optB88-vdW//r2SCAN+rVV10 predicts that the reaction Ru(C6H6)(chd) → Ru(C6H6)* + chd (Ru(C6H6)(chd) = (benzene)(1,3-cyclohexadiene)ruthenium) at a full inhibitor layer of (dimethylamino)trimethylsilane (bound by SiMe3(NMe2) + H* → SiC3H9* + C2H7N; 2.8 per nm²) on amorphous SiO2 with 4.1 OH per nm² (1.45 nm² cell) (remark: not checked against measurements; a higher saddle may lie on the way; from a constrained structure, not a true saddle; one patch of a glass that a learned potential made; the constraint may raise the top; the slab has a lower form; the true top may be higher) has a transition-state level, with the zero of energy at the separated reactants of 3.66 eV, an activation barrier relative to the adsorbed state of 4.51 eV and a shift of the transition-state energy by the inhibitor, inhibited less uninhibited surface, each at its best site of 3.33 eV.

r2SCAN+rVV10 predicts that the reaction [C7H5O2]* + Ru(EtCp)2 → EtCp* + [C7H5O2]Ru(EtCp) (Ru(EtCp)2 = bis(ethylcyclopentadienyl)ruthenium) at a full inhibitor layer of benzoic acid (bound by PhCOOH + NH2* → C7H5O2* + NH3; 4.3 per nm²) on amorphous Si$_{3}$N$_{4}$ film surface with NH$_{2}$ and NH site densities of 4.3 and 4.3 nm⁻², respectively (simulation cell cross-section 1.16 nm²) (remark: not checked against measurements; from a constrained structure, not a true saddle; its edge-sharing tetrahedra may be unusually reactive; one patch of a glass that a learned potential made; the slab has a lower form) has a transition-state level, with the zero of energy at the separated reactants of 10.09 eV and an activation barrier relative to the adsorbed state of 10.79 eV.

r2SCAN+rVV10 predicts that the reaction Ru(EtCp)2 → C14H17Ru* + H* (by C-H scission; Ru(EtCp)2 = bis(ethylcyclopentadienyl)ruthenium) at a full inhibitor layer of pivalic acid (bound by tBuCOOH → C5H9O2* + ½ H2; 3.8 per nm²) on clean (0001) surface of ruthenium (simulation cell cross-section 1.57 nm²) (remark: not checked against measurements; an unconfirmed saddle; the inhibitors move aside, over an unknown barrier) has a transition-state level, with the zero of energy at the separated reactants of 0.43 eV, an activation barrier relative to the adsorbed state of 1.10 eV and a shift of the transition-state energy by the inhibitor, inhibited less uninhibited surface, each at its best site of 2.72 eV.

r2SCAN+rVV10 predicts that the reaction HfCp(NMe2)3 → Hf(C5H5)(NMe2)2* + NMe2* (HfCp(NMe2)3 = (cyclopentadienyl)tris(dimethylamido)hafnium) at a full inhibitor layer of isopropanol (bound by iPrOH → C3H7O* + ½ H2; 4.0 per nm²) on bare W(110) (1.48 nm² cell) (remark: not checked against measurements) has a transition-state level, with the zero of energy at the separated reactants of 2.34 eV, an activation barrier relative to the adsorbed state of 3.13 eV and a shift of the transition-state energy by the inhibitor, inhibited less uninhibited surface, each at its best site of 5.30 eV.

HSE06-D3(BJ)//r2SCAN+rVV10 predicts that the reaction HfCl4 → HfCl3* + Cl* at a full inhibitor layer of acetic acid (bound by AcOH + OH* → C2H3O2* + H2O; 6.7 per nm²) on amorphous HfO2 with 6.7 OH per nm² (1.19 nm² cell) (remark: not checked against measurements; from a constrained structure, not a true saddle; one patch of a glass that a learned potential made; other bonds change too) has a transition-state level, with the zero of energy at the separated reactants of 2.60 eV, an activation barrier relative to the adsorbed state of 4.27 eV and a shift of the transition-state energy by the inhibitor, inhibited less uninhibited surface, each at its best site of 4.97 eV.

r2SCAN+rVV10 predicts that the reaction O-H* + WF6 → O-WF5* + HF at a full inhibitor layer of acetic acid (bound by AcOH + OH* → C2H3O2* + H2O; 5.4 per nm²) on amorphous Al2O3 with 7.2 OH per nm² (1.11 nm² cell) (remark: not checked against measurements; an unconfirmed saddle; one patch of a glass that a learned potential made; the reference layer relaxed to a lower form; the slab has a lower form) has a transition-state level, with the zero of energy at the separated reactants of 1.91 eV, an activation barrier relative to the adsorbed state of 2.47 eV and a shift of the transition-state energy by the inhibitor, inhibited less uninhibited surface, each at its best site of 2.63 eV.

optB88-vdW//r2SCAN+rVV10 gives the reaction Ru(chd)(CO)3 → Ru(chd)(CO)2* + CO* (Ru(chd)(CO)3 = tricarbonyl(1,3-cyclohexadiene)ruthenium) at a full inhibitor layer of butylphosphonic acid (bound by BuPO3H2 → PC4H10O3* + ½ H2; 5.6 per nm²) on bare TiN(100) surface (simulation cell cross-section 1.78 nm²) (remark: not checked against measurements; a surface atom is drawn up, over an unknown barrier; from a constrained structure, not a true saddle; its electronic state is in doubt) a transition-state level, with the zero of energy at the separated reactants of 8.31 eV, an activation barrier relative to the adsorbed state of 8.81 eV and a shift of the transition-state energy by the inhibitor, inhibited less uninhibited surface, each at its best site of 9.06 eV.